Calculated properties

Calculations on HfCoNiSi3 (R3m) (at 2 GPa) with DFT-PBEsol yield a calculated band gap of 0.00 eV.
Calculations on TaNi4Cu (F-43m) with DFT-PBEsol (remark: without LO-TO splitting) yield a highest zone-center phonon of 454 cm⁻¹.